Calculated properties

compound	space group	system	functional	remark	ΔE<sub>sub</sub> [eV]
Ba<sub>2</sub>AgZn<sub>3</sub> intermetallic	Fmmm	Au<sub>Ag</sub>, on 1 of 4 sublattice sites	DFT-LDA	doubtful: it includes the strain energy of another functional's geometry	-0.92
barium arsenide Ba<sub>2</sub>As	Pnma	Sn<sub>As</sub>, on 1 of 8 sublattice sites	r2SCAN meta-GGA	-	0.94
Zr<sub>3</sub>Ni intermetallic	Cmcm	Cu<sub>Ni</sub>, on 1 of 6 sublattice sites	HSE06 hybrid DFT	doubtful: it includes the strain energy of another functional's geometry	0.79
scandium indium oxide Sc<sub>3</sub>InO<sub>2</sub>	Pmmn	Cd<sub>In</sub>, on 1 of 4 sublattice sites	HSE06 hybrid DFT	-	0.42
Au<sub>2</sub>Ga<sub>2</sub>Sn intermetallic	P6<sub>3</sub>/mmc	Si<sub>Ga</sub>, on 1 of 12 sublattice sites	DFT-LDA	doubtful: it includes the strain energy of another functional's geometry	0.48
ScOF	P4<sub>1</sub>2<sub>1</sub>2	P<sub>O</sub>, on 1 of 16 sublattice sites	DFT-LDA	doubtful: it includes the strain energy of another functional's geometry	8.20
In<sub>7</sub>AlP<sub>4</sub>As<sub>4</sub>	Cm	Sb<sub>P</sub> (site 2 of 4), on 1 of 12 sublattice sites	HSE06 hybrid DFT	doubtful: it includes the strain energy of another functional's geometry	0.47
Y<sub>8</sub>CN<sub>3</sub>	R-3m	Hf<sub>Y</sub> (next to 3 N), on 1 of 32 sublattice sites	r2SCAN+SOC	-	0.47
Pt<sub>5</sub>Al<sub>3</sub> intermetallic	Pbam	Ir<sub>Pt</sub> (next to 5 Al and 7 Pt), on 1 of 20 sublattice sites	DFT-LDA	doubtful: it includes the strain energy of another functional's geometry	0.37
CrAl<sub>5</sub> intermetallic	C2/c	Mn<sub>Cr</sub>, on 1 of 6 sublattice sites	MACE-MPA-0 (machine-learned potential)	-	-0.44
Y4Sb3	I-43d	Bi substituting for Sb, 1 in 12	r2SCAN meta-GGA	-	0.61
Al<sub>5</sub>AsSb<sub>4</sub>	I-4	P<sub>Sb</sub>, on 1 of 16 sublattice sites	PET-OMat-S (machine-learned potential)	-	-0.70
copper oxide CuO	P4<sub>2</sub>/mmc	S<sub>O</sub>, on 1 of 16 sublattice sites	HSE06 hybrid DFT	doubtful: a missing or small moment may come from starting with too little spin, or none	1.12
In3Bi3Se8	R-3m	Te substituting for Bi, 1 in 6	r2SCAN meta-GGA	-	1.51
zirconium titanium nitride Zr<sub>3</sub>TiN<sub>4</sub>	I4/mmm	P<sub>N</sub> (next to 1 Ti and 5 Zr), on 1 of 16 sublattice sites	BEEF-vdW	-	3.20
In<sub>3</sub>GaTeSe<sub>3</sub>	Cm	Bi<sub>Te</sub> (next to 3 In), on 1 of 6 sublattice sites	SOGGA11	doubtful: it includes the strain energy of another functional's geometry	1.24